DFT results

SrCa2N2 (Pbcn)
functional: r2SCAN+U
shear modulus: 36 GPa
Young's modulus: 91 GPa

Na<sub>3</sub>Cd<sub>14</sub>RhTe<sub>16</sub> (C2)
functional: r2SCAN+rVV10
shear modulus: 12 GPa
Young's modulus: 33 GPa

eulytite (Bi<sub>4</sub>Si<sub>3</sub>O<sub>12</sub>)
functional: DFT (r2SCAN)
shear modulus: 56 GPa
Young's modulus: 130 GPa

MgMn<sub>3</sub>Au<sub>2</sub>Te<sub>12</sub> (P2/m)
functional: DFT (r2SCAN)
shear modulus: 18 GPa
Young's modulus: 45 GPa

Ge2V2O7 (C2/c)
functional: r2SCAN+U
shear modulus: 44 GPa
Young's modulus: 116 GPa

Y<sub>2</sub>MgBe<sub>2</sub>Si<sub>2</sub>O<sub>10</sub> (P2<sub>1</sub>/c)
functional: DFT (r2SCAN)
shear modulus: 99 GPa
Young's modulus: 247 GPa

YZr<sub>2</sub>O<sub>5</sub>Cl (P2<sub>1</sub>/c)
functional: r2SCAN+rVV10
shear modulus: 55 GPa
Young's modulus: 137 GPa

Zr<sub>3</sub>Fe<sub>3</sub>SiP<sub>2</sub> (P-62m)
functional: DFT (r2SCAN)
shear modulus: 101 GPa
Young's modulus: 250 GPa

Zr<sub>6</sub>CO (R32)
functional: DFT (r2SCAN)
shear modulus: 60 GPa
Young's modulus: 155 GPa

LiFeB<sub>4</sub> (Pbam), no spin
functional: DFT (r2SCAN)
shear modulus: 132 GPa
Young's modulus: 322 GPa

LiCdZnGaO<sub>4</sub> (Pc)
functional: DFT (r2SCAN)
shear modulus: 37 GPa
Young's modulus: 99 GPa

MgNi8Zn11Ge4 (P1)
functional: r2SCAN+rVV10
shear modulus: 51 GPa
Young's modulus: 136 GPa

ZnPtV<sub>2</sub>O<sub>8</sub> (Pnnm)
functional: r2SCAN+U
shear modulus: 50 GPa
Young's modulus: 126 GPa

TaW4 (I4/m)
functional: DFT (r2SCAN)
shear modulus: 136 GPa
Young's modulus: 354 GPa
measured: Ta0.2W0.8 (alloy, Im-3m): Young's modulus = 321 GPa (polycrystal, powder metallurgy, read from smoothed curve)

Ta<sub>2</sub>NbVC<sub>4</sub> (Pmmn)
functional: DFT (r2SCAN)
shear modulus: 208 GPa
Young's modulus: 511 GPa

CsNb<sub>2</sub>Sb<sub>2</sub> (P-3m1)
functional: r2SCAN+rVV10
shear modulus: 12 GPa
Young's modulus: 33 GPa

CaCu<sub>3</sub>O<sub>4</sub> (Pm-3n)
functional: r2SCAN+U
shear modulus: 70 GPa
Young's modulus: 184 GPa

Na<sub>2</sub>Ti<sub>4</sub>O<sub>9</sub> (C2/m)
functional: DFT-PBEsol
shear modulus: 51 GPa
Young's modulus: 136 GPa

Sr<sub>2</sub>ThO<sub>4</sub> (Pbam)
functional: DFT (r2SCAN)
shear modulus: 50 GPa
Young's modulus: 128 GPa

ScMoAs<sub>22</sub>Te<sub>12</sub>Se<sub>24</sub> (Pm)
functional: r2SCAN+rVV10
shear modulus: 19 GPa
Young's modulus: 46 GPa

NiCoO<sub>2</sub> (R-3m)
functional: r2SCAN+U
shear modulus: 93 GPa
Young's modulus: 242 GPa

LiBi<sub>4</sub>S<sub>7</sub> (C2/m)
functional: r2SCAN+rVV10
shear modulus: 20 GPa
Young's modulus: 53 GPa

KNa<sub>2</sub>LaPd<sub>6</sub>B<sub>2</sub> (R-3m)
functional: DFT (r2SCAN)
shear modulus: 11 GPa
Young's modulus: 29 GPa

Pb<sub>2</sub>HfO<sub>6</sub> (P4<sub>2</sub>/mnm)
functional: r2SCAN+rVV10
shear modulus: 71 GPa
Young's modulus: 188 GPa